Computed values

Formula; Space group; Case; Theory; Result
MgCu2-type Ni₂Sc; -; 5 GPa; r2SCAN; lowest zone-centre optic mode frequency (negative when imaginary) 122.4 cm^-1
K2GeI6; I4/m; -; PBEsol; lowest zone-centre optic mode frequency (negative when imaginary) 26.50 cm^-1
Al₄Ga₃LiCa₂; P4̄m2, no. 115; -; HSE06; lowest zone-centre optic mode frequency (negative when imaginary) 64.52 cm^-1
SbRuO3; Pm-3m; -; BEEF-vdW; "lowest zone-centre optic mode frequency (negative when imaginary) -272.3 cm^-1; RI at 193 nm 1.527; extinction coefficient k at 193 nm 2.203"
Cd₂Pb₃Se₅; R3̄m, no. 166; -; MACE-MPA-0 (machine-learned potential); lowest zone-centre optic mode frequency (negative when imaginary) 27.57 cm^-1
ZrRhPdCo; Pmmm; -; PBEsol; lowest zone-centre optic mode frequency (negative when imaginary) 140.1 cm^-1
CdAgSbS₄; I4̄, no. 82; -; PET-OMat-S+D3(BJ) (machine-learned potential); lowest zone-centre optic mode frequency (negative when imaginary) 43.56 cm^-1
Cu₂PdCo₅; R3m, no. 160; -; SevenNet-l3i5 (machine-learned potential); lowest zone-centre optic mode frequency (negative when imaginary) 43.59 cm^-1